a (0 1 0)-oriented VW₂CN₂ surface (Amm2, no. 38) (t_film = 5.7 Å) was studied in r²SCAN+rVV10, where its density of electronic states g(E) within roughly 0.2 eV on either side of the Fermi level equals 0.578 states/eV per atom. A P atom occupying a Sb lattice site in cubic Ti₃Sb (doped with 25% phosphorus) was studied in DFT (PBE), where its a-axis length equals 5.159 Å, its average distance from the dopant site to its 12 nearest neighbors equals 2.723 Å and its relative change in mean atomic volume equals -3.520 %. Within SevenNet-l3i5 (machine-learned potential), a (0 1 0)-oriented SnGeSb₂Te₅ surface (Cm, no. 8) (t_film = 12.2 Å) is found to have a surface energy per unit area of 0.07 J/m^2. Within DFT (PBE), a (0 0 1)-oriented MnP-type platinum silicide surface (t_film = 11.8 Å) is found to have a vacuum work function of 4.71 eV. In experiments on PtSi (Pnma), the work function is 5.4 eV (300 K). Nb₄C₃ (Fmmm, no. 69) was studied in DFT-LDA, where its volume equals 12.2 Å³ per atom. Within PBEsol+D3(BJ), GaAlSbAs (I212121) is found to have a CBM effective mass of 0.04 m_e. Within GFN1-xTB (tight binding), indium phosphide is found to have an isotropic aggregate V_P of 4.670 km/s, a transverse wave speed c_T in a polycrystalline solid of 2.261 km/s and a θ_D^el of 253.2 K. Measurements on it find a longitudinal speed of sound of 5.13 km/s (zincblende, 300 K), a transverse speed of sound of 3.103 km/s (zincblende, 300 K, one of two shear modes) and a Debye temperature of 321 K. Within DFT (PBEsol), a (101̄0)-oriented NiMn surface (R3̄m, no. 166) (t_film = 6.3 Å) (remark: doubtful) is found to have a vacuum work function of 4.85 eV.